Calculated properties

With r2SCAN, we obtain for an O atom (bonded to 1 In and 2 Ga; 2.58 Å from the defect) at interstitial H (charge +1; as a hydroxyl; nearest metals Zn at 2.6 Å, In at 2.6 Å, Ga at 2.6 Å, In at 2.7 Å and Zn at 2.8 Å) in amorphous InGaZnO4 (remark: not checked against measurements; a learned potential made the glass; includes a lasting rearrangement of the glass; without the cell's charged background, about 0.2 eV higher per unit of positive charge; with the core hole its sign may differ) an O 1s binding energy shift in the initial-state approximation, relative to the O mean in the pristine film of -0.33 eV and an O 1s binding energy shift without final-state effects, relative to the same atom in the absence of the defect of -0.09 eV.
Calculations on an O atom (bonded to 3 In and 1 Zn; to 3 In without the defect; 2.82 Å from the defect) at interstitial H (charge -1; as H on metal; nearest metals Zn at 1.7 Å, In at 1.8 Å, Ga at 2.8 Å, In at 3.3 Å and In at 3.4 Å) in a-InGaZnO (In:Ga:Zn = 4:1:1) with r2SCAN (remark: not checked against measurements; a learned potential made the glass; usually not the lowest form at this charge; without the cell's charged background, about 0.2 eV higher per unit of positive charge; with the core hole its sign may differ) yield an O 1s binding energy shift in the initial-state approximation, relative to the O mean in the pristine film of -0.61 eV and an O 1s binding energy shift without final-state effects, relative to the same atom in the absence of the defect of -0.11 eV.
Calculations on an O atom (bonded to 1 In, 1 Ga and 2 Zn; 3.30 Å from the defect) at an O vacancy holding one H (charge -1; as H on metal; the missing O was bonded to 2 In, 1 Ga and 1 Zn; nearest metals Zn at 1.8 Å, Ga at 2.0 Å, In at 2.2 Å, In at 2.6 Å and In at 3.3 Å) in a-InGaZnO (In:Ga:Zn = 3:2:1) with r2SCAN (remark: not checked against measurements; a learned potential made the glass; it may ionize in a larger cell; metals trap two of the electrons, and in HSE06 such forms are almost never as stable as charge +1; includes a lasting rearrangement of the glass; without the cell's charged background, about 0.2 eV higher per unit of positive charge; with the core hole its sign may differ) yield an O 1s binding energy shift in the initial-state approximation, relative to the O mean in the pristine film of 0.67 eV and an O 1s binding energy shift without final-state effects, relative to the same atom in the absence of the defect of 0.16 eV.
With r2SCAN, we obtain for an O atom (bonded to 2 In and 2 Zn; 2.72 Å from the defect) at an O vacancy holding two H (charge 0; as two H on metals; the missing O was bonded to 2 In, 1 Ga and 1 Zn; nearest metals Zn at 2.1 Å, Ga at 2.1 Å, In at 2.2 Å, In at 2.3 Å and In at 3.4 Å) in amorphous In-Ga-Zn oxide (In:Ga:Zn = 5:1:3) (remark: not checked against measurements; a learned potential made the glass; with the core hole its sign may differ) an O 1s binding energy shift in the initial-state approximation, relative to the O mean in the pristine film of -0.27 eV and an O 1s binding energy shift without final-state effects, relative to the same atom in the absence of the defect of 0.16 eV.